hexafluorobutadiene adsorbed on hydroxylated wurtzite ZnO(10-10), with 3.0 terminal OH, 3.0 bridging OH and 3.0 H2O per nm², coverage 0.75 per nm², intact by rev-vdW-DF2//r2SCAN+rVV10 (remark: not checked against measurements; at best metastable, as a reacted form is lower in r2SCAN+rVV10) -> adsorption energy (negative if bound) -0.39 eV
He + Sc system (two neutral atoms in free space), lowest electronic state found, classical scattering by the repulsive part of the potential, He striking Sc at rest, by laboratory energy by scalar-relativistic r2SCAN (remark: not checked against measurements) -> nuclear stopping cross section (at 109 eV) 20.9 eV Å², nuclear stopping cross section (at 327 eV) 28.4 eV Å², nuclear stopping cross section (at 1089 eV) 34.5 eV Å², nuclear stopping cross section (at 3267 eV) 31.7 eV Å²
Rb + Sb system (two neutral atoms in free space), lowest electronic state found, relative to the separate atoms by scalar-relativistic ωB97M-V (remark: not checked against measurements) -> interaction energy (2.2 Å apart) 2.831 eV, interaction energy (2.4 Å apart) 1.297 eV, interaction energy (2.6 Å apart) 0.133 eV, interaction energy (2.8 Å apart) -0.549 eV, interaction energy (3 Å apart) -1.003 eV
wurtzite AlN [P63mc], B on Al's site next to a vacancy of Al, in its lowest form at each charge by hybrid DFT (HSE06) (remark: not checked against measurements) -> lowest principal value of the elastic dipole (positive if it expands the crystal) (charge -1, Fermi level at the valence band top) -17.2 eV, middle principal value of the elastic dipole (positive if it expands the crystal) (charge -1, Fermi level at the valence band top) -5.4 eV, highest principal value of the elastic dipole (positive if it expands the crystal) (charge -1, Fermi level at the valence band top) -0.8 eV
scission of surface-bound CNH into surface-bound NH and a carbon adatom on the Al termination of RuAl(100) by harmonic transition-state theory on optB88-vdW//rev-vdW-DF2 (remark: the same calculation in rev-vdW-DF2 missed its lab check on barriers) -> log10 of the forward rate constant in s⁻¹ (200 °C) 1.5, log10 of the forward rate constant in s⁻¹ (300 °C) 3.5, log10 of the forward rate constant in s⁻¹ (400 °C) 5.0, log10 of the backward rate constant in s⁻¹ (300 °C, per site at unit coverages) 4.7
amorphous indium gallium zinc oxide with an atomic ratio of In:Ga:Zn = 2:1:1, O atom (neighbours Ga at 1.82 Å (which has 4 O), Zn at 2.02 Å (5 O), In at 2.14 Å (6 O); 2.63 Å from the defect) at an O vacancy holding one H (charge -1; as H on metal; the missing O was bonded to 1 In, 1 Ga and 1 Zn; nearest metals Zn at 1.9 Å, In at 2.2 Å, Ga at 2.4 Å, Ga at 3.0 Å and Ga at 3.4 Å) by HSE06 on r2SCAN geometries (remark: such values missed their lab check; a learned potential made the glass; metals trap two of the electrons, and in HSE06 such forms are almost never as stable as charge +1; includes a lasting rearrangement of the glass) -> quadrupole coupling C_Q of ¹⁷O 4.94 MHz, field-gradient asymmetry η 0.80
isolated In atom on free-standing monolayer h-BN with a four-atom hole (one N and its 3 neighbours) passivated by one H on each of its 6 rim atoms by rev-vdW-DF2 on r2SCAN+rVV10 geometries (remark: not checked against measurements) -> barrier to pass through the sheet from where it lands 1.66 eV
the gas-phase dissociation NbOBr2 → NbOBr + Br by r2SCAN-D4//ωB97X-D3(BJ) (remark: not checked against measurements) -> bond dissociation energy at 0 K 4.27 eV
trifluoroacetylacetone (enol) adsorbed on fluorinated monoclinic HfO2(-111), with 18.3 F per nm², coverage 0.76 per nm², intact by r2SCAN+rVV10 (remark: the surface is metastable, as it has a lower form; a bond of the surface opens) -> net Bader charge on the adsorbate 0.15 e, vacuum level shift on adsorption -1.38 eV
L12 TaRh$_{3}$, r2SCAN structure by hybrid DFT (HSE06) -> ballistic conductance per area (across the (001) plane) 0.669 ×10¹⁵ S/m², ballistic conductance per area (across the (110) plane) 0.651 ×10¹⁵ S/m², ballistic conductance per area (across the (111) plane) 0.658 ×10¹⁵ S/m²
amorphous-phase Ga$_{2}$O$_{3}$, Ga atom (neighbours O at 1.88, 1.91, 1.97 and 2.35 Å; H at 1.54 Å; nearest metal Ga at 3.08 Å; 1.54 Å from the defect) at an O vacancy holding one H (charge -1; as H on metal; the missing O was bonded to 3 Ga; nearest metals Ga at 1.7 Å, Ga at 1.9 Å, Ga at 2.3 Å, Ga at 3.4 Å and Ga at 3.6 Å) by LAK ΔSCF on r2SCAN geometries (remark: not checked against measurements; a learned potential made the glass; metals trap two of the electrons, and in HSE06 such forms are almost never as stable as charge +1; without the cell's charged background, about 0.2 eV higher per unit of positive charge) -> core-level Ga 2p binding-energy shift (relative to its element's mean in the defect-free film) -0.06 eV
step in which adsorbed CH$_{2}$CHCHCH$_{2}$O and adsorbed O react to give adsorbed CH$_{2}$CHCHCHO and adsorbed OH on Ir(211) by harmonic transition-state theory on r2SCAN+rVV10//rev-vdW-DF2 (remark: the same calculation in rev-vdW-DF2 missed its lab check on barriers) -> log10 of the forward rate constant in s⁻¹ (200 °C, per site at unit coverages) -11.1, log10 of the forward rate constant in s⁻¹ (300 °C, per site at unit coverages) -6.9, log10 of the forward rate constant in s⁻¹ (400 °C, per site at unit coverages) -3.9, log10 of the backward rate constant in s⁻¹ (300 °C, per site at unit coverages) -12.1
SF$_{4}$ on Si(100)-(2×1) with each dimer atom capped by a single Cl, coverage 0.85 per nm², intact by RPBE-D3//r2SCAN+rVV10 (remark: not checked against measurements; at best metastable, as a reacted form is lower in r2SCAN+rVV10) -> adsorption energy (negative if bound) -0.17 eV
diamond-cubic germanium [Fd$\bar{3}$m], Os on a lattice site, at the measured lattice, charge 0, atom: Ge with 1 Os at 2.38 Å and 3 Ge at 2.47 Å, 2.4 Å from the defect by DFT (r2SCAN) -> Bader charge of Ge (ground state) 0.11 e, change in the Bader charge of Ge (from the perfect crystal) 0.11 e
gas-phase reaction SnCl2 + HF → SnFCl + HCl by PBE0-D3(BJ) (remark: not checked against measurements) -> reaction enthalpy at 298 K 26.8 kJ/mol, reaction entropy at 298 K and 1 bar 8 J/(mol K)
SiI$_{2}$N(CH$_{3}$)$_{2}$* → N(CH$_{3}$)$_{2}$* + SiI$_{2}$* on the Si-terminated C49-TiSi$_{2}$(021) surface (a < c < b) by harmonic transition-state theory on RPBE//rev-vdW-DF2 (remark: an adsorbate has partly split; the saddle has no imaginary mode on a rigid slab; further bonds break past the saddle) -> log10 of the backward rate constant in s⁻¹ (300 °C, per site at unit coverages) 7.1
wurtzite AlN with Ca on 12.5% of the cation sites and compensating vacancies on 4.17% of the N sites, stress-free, one quasi-random Al42Ca6N46 cell by hybrid DFT (HSE06) -> static permittivity perpendicular to c (at fixed strain) 9.11, static permittivity along c (at fixed strain) 11.02
AlMe2Cl adsorbed on bare bixbyite Y2O3(111), coverage 0.52 per nm², intact by RPA+rSE@PBEsol//r2SCAN+rVV10 (remark: not checked against measurements; partly dissociated, with a bond stretched by over 18%; counts from the monomer, though the vapour can be largely dimers) -> adsorption energy (negative if bound) -3.45 eV
the gas-phase ion-pair formation e⁻ + RhF(CO)3 → RhF(CO)2⁻ + CO⁺ + e⁻ by PBE0-D3(BJ)//ωB97X-D3(BJ) (remark: not checked against measurements) -> thermochemical threshold energy at 0 K 13.28 eV
Pca21-phase ZrO$_{2}$ in which Si fills adjacent cation planes normal to a in turn, on 12.5% of the cation sites, stress-free, Zr28Si4O64 cell by DFT (r2SCAN) (remark: not checked against measurements) -> calculated band gap (counting any defect levels) 3.98 eV
Cu$_{2}$O(100) slab with 5.6 bridge-bonded OH per nm² (native Cu oxide model), reaction RuCpEt(CO)2 → Ru(C5H5)(CO)2* + Et* (RuCpEt(CO)2 = dicarbonyl(cyclopentadienyl)(ethyl)ruthenium), 1.43 nm² cell by optB88-vdW//r2SCAN+rVV10 (remark: not checked against measurements; the path runs on past a lower product) -> reaction energy (from the separated reactants to the adsorbed products) 0.41 eV
AlCl3 on clean monoclinic ZrO2(001), adsorbed as the whole molecule, 0.93 per square nanometre by r2SCAN+rVV10 (remark: the surface is metastable, as it has a lower form; at best metastable, as a reacted form is lower in r2SCAN+rVV10) -> deformation energy of the surface 1.99 eV, deformation energy of the adsorbate 2.50 eV, interaction energy of the deformed adsorbate and surface -8.15 eV, nonlocal dispersion term of the adsorption energy -0.48 eV, zero-point energy change on adsorption 0.06 eV, highest harmonic wavenumber of the adsorbate 652 cm-1
the reaction MoOBr2* → MoBr2* + O* on Mo(321) by rev-vdW-DF2 (remark: this method missed its lab check; a pose with a barely broken bond is lower; further bonds break past the saddle) -> activation barrier from the adsorbed reactant 0.24 eV
shorted FeCAP made of (111)-oriented Pca21 Hf$_{0.5}$Zr$_{0.5}$O$_{2}$ and Ru(0001) electrodes, 6 cation planes thick, ordered alloy, hcp Ru strained to fit the film, abrupt single-domain model, polarization counted from cubic fluorite, polarized from bottom to top, with one added O atom just above cation plane 5 from the bottom (by its place in the cubic fluorite), one per 45 Å², neutral cell by r2SCAN+rVV10 (remark: not checked against measurements) -> distance from the added O to the nearest Zr (after relaxation) 2.16 Å, distance from the added O to the nearest O (after relaxation) 1.46 Å